Computed values

A S–Au defect pair (S_Si–Au_Si) in Si (charge +1, spin 1, about C3v symmetry, nucleus: Si with 4 Si at 2.35 to 2.36 Å, 5.9 Å from the atom with the most spin, mean of 3 alike) was studied in DD-PBE0 on HSE06 geometries (remark: the ground state is unsure), where its Voronoi spin population of the atom equals 0.020 electrons.

Cd on the Hf site (Cd_Hf) in m-HfO2 (charge -1, spin 1/2, about C1 symmetry, nucleus: Cd with 7 O at 2.15 to 2.46 Å, part of the defect, 2.46 Å from the atom with the most spin) was studied in DD-PBE0 on HSE06 geometries (remark: this charge is never the stable one), where its Voronoi spin population of the atom equals 0.022 electrons.